Formula	Case	Theory	Remark	Initial-state chemical shift of the O 1s binding energy from its mean in the defect-free film [eV]	O 1s BE shift (initial state only, same atom, defective minus pristine) [eV]
amorphous InGaZnO4 (cooled at 3 K/ps)	O atom (bonded to 1 In and 3 Zn; 3.98 Å from the defect) at interstitial H (charge -1; as a hydroxyl; nearest metals Ga at 2.4 Å, Zn at 2.5 Å, Zn at 2.9 Å, Zn at 2.9 Å and Ga at 3.1 Å)	DFT (r2SCAN)	not checked against measurements; a learned potential made the glass; metals trap two of the electrons, and in HSE06 such forms are almost never as stable as charge +1; without the cell's charged background, about 0.2 eV higher per unit of positive charge; with the core hole its sign may differ	0.28	0.06